With r²SCAN, we obtain for cobalt incorporated on the iridium sublattice (site 2 of 3) in Y2FeIr4P3 (C222, No. 21) (1 out of 12) a lattice constant a of 5.697 Å, a lattice constant b of 5.704 Å, a lattice constant c of 9.802 Å, a mean distance from the doped site to its 4 nearest neighbours of 2.330 Å and a change in volume per atom of -0.768 %.
With r²SCAN, we obtain for Sn2Si4C3Ge3 (Pm) a lattice constant a of 6.665 Å, a lattice constant b of 3.238 Å and a lattice constant c of 9.282 Å.
With r²SCAN, we obtain for Rh7Ni2 (P-31m, No. 162) a lattice constant a of 4.601 Å, a lattice constant c of 6.486 Å, a density of 11.70 g/cm³, a mean distance to the nearest neighbour of 2.622 Å and a shortest distance between two atoms of 2.622 Å.
Calculations on Ti3Se4 (P63/m, No. 176) with r²SCAN yield a lattice constant a of 9.891 Å and a lattice constant c of 3.581 Å.
Calculations on TiPt2Cu (P4/mmm, No. 123) with r²SCAN yield a lattice constant a of 3.242 Å, a lattice constant c of 5.510 Å, a density of 14.38 g/cm³, a mean distance to the nearest neighbour of 2.668 Å and a shortest distance between two atoms of 2.662 Å.
Calculations on MgInBi (F-43m) with r²SCAN yield a lattice constant a of 7.057 Å, a density of 6.579 g/cm³, a mean distance to the nearest neighbour of 3.056 Å and a shortest distance between two atoms of 3.056 Å.
With HSE06+D3, we obtain for AuPS2 (Pm) a lattice constant a of 5.495 Å, a lattice constant b of 3.215 Å, a lattice constant c of 5.540 Å, a density of 5.276 g/cm³, a mean distance to the nearest neighbour of 2.102 Å and a β of the conventional cell of 110.1 °.
Calculations on Y5Sc3As8 (R-3m, No. 166) with r²SCAN yield a lattice constant a of 8.069 Å and a lattice constant c of 19.73 Å.